At the r2SCAN+U and HSE06 level, the zinc iron vanadium oxide ZnFeVO4 in C2/m shows a static relative permittivity of 14.2.

According to DFT (r2SCAN), Ba3Pb2(BO3)3Br in C2221 has a static relative permittivity of 15.5.

According to r2SCAN and r2SCAN+rVV10, BaYSe2F in P4/mmm has a static relative permittivity of 26.0.

At the r2SCAN+rVV10 and HSE06 level, C22H24CuN4O4 in P-1 shows a static relative permittivity of 3.3.

At the r2SCAN+U and HSE06 level, Ni3Mo2O8(SeO3) in P-1 shows a static relative permittivity of 9.3.

At the PBEsol+U level, the europium mercury tin sulfide EuHgSnS4 in Ama2 shows a static relative permittivity of 14.4.

According to r2SCAN and HSE06, SrAg(SeO3)2 in C2/c has a static relative permittivity of 7.5.

At the DFT (r2SCAN) level, RbNa2AuO2 in Pnnm shows a static relative permittivity of 9.8.

According to DFT (r2SCAN), the barium chromium oxide Ba2CrO5 in C2/m has a static relative permittivity of 11.9.

According to r2SCAN+U and HSE06, Sr2FeSbO6 in I4/m (remark: has imaginary modes) has a static relative permittivity of 21.6.

At the r2SCAN+U and HSE06 level, the bismuth nickel iron oxide BiNi2FeO6 in R3 shows a static relative permittivity of 14.7.

According to r2SCAN and r2SCAN+rVV10, SrAg2SiSe4 in I222 has a static relative permittivity of 12.7.

According to r2SCAN+U and HSE06, TiVO4 in Cm has a static relative permittivity of 26.4.

At the r2SCAN and r2SCAN+rVV10 level, ordered W0.25Mo0.75Se2 in P-6m2 shows a static relative permittivity of 12.8.

According to r2SCAN and r2SCAN+rVV10, Ag2HgSiSe3S in Cm has a static relative permittivity of 14.4.

At the r2SCAN and PBEsol+U level, SmMnSbO in P4/nmm shows a static relative permittivity of 21.1.

At the r2SCAN and r2SCAN+rVV10 level, the thallium mercury chloride TlHgCl3 in Pnma shows a static relative permittivity of 16.7.

At the DFT (r2SCAN) level, LiBO2 in I-42d shows a static relative permittivity of 7.7.

At the DFT (r2SCAN) level, HoPS in Pnma shows a static relative permittivity of 18.4.

According to r2SCAN+U and HSE06, NiCrO4 in Cmcm has a static relative permittivity of 7.4.

At the DFT (r2SCAN) level, the strontium gallium rhodium oxide Sr3GaRhO6 in R-3c shows a static relative permittivity of 13.4.

At the DFT (r2SCAN) level, the barium zirconium tin oxide Ba3ZrSn2O9 in P-3m1 shows a static relative permittivity of 22.0.

At the r2SCAN+U and HSE06 level, Ca(VO)2(PO4)2 in Fdd2 shows a static relative permittivity of 12.2.

According to r2SCAN+U and HSE06, the magnesium cobalt oxide MgCoO2 in P2_1/m has a static relative permittivity of 11.4.